Computed values

Within PBEsol, a (100) surface slab of FeIr₂Rh (~8 Å thick ({110} of the parent tetragonal lattice), outermost Fe replaced by Cr) is found to have a theoretical energy band gap of 0.00 eV.
Within N12, a 2D form of In₇GaSe₈ (space group #8) (2-layer slab) is found to have a theoretical energy band gap of 1.07 eV.